Calculated properties

## 4H-silicon carbide, pair made of a vanadium-for-silicon substitution and a chlorine-for-carbon substitution, 4H polytype, charge 0, spin 1, on the quasi-cubic site of C and the quasi-cubic site of Si, about Cs symmetry, nucleus: Cl with 2 Si at 2.23 to 2.24 Å and 1 V at 2.35 Å, part of the defect, 2.35 Å from the atom with the most spin
r2SCAN on HSE06 geometries results
³⁵Cl quadrupole coupling constant: 20.1 MHz
local spin population from Voronoi analysis: 0.040 electrons

## monoclinic zirconium dioxide [#14], (Ta_Zr + Cl_O) complex, charge +1, spin 1/2, on the O site with 3 Zr at a mean 2.09 Å, about C1 symmetry, nucleus: Cl with 1 Ta at 2.37 Å, 2 Zr at 2.45 to 2.61 Å and 3 O at 2.63 to 2.71 Å, part of the defect, 2.37 Å from the atom with the most spin
PBEsol on HSE06 geometries results
³⁵Cl quadrupole coupling constant: -14.0 MHz
local spin population from Voronoi analysis: 0.026 electrons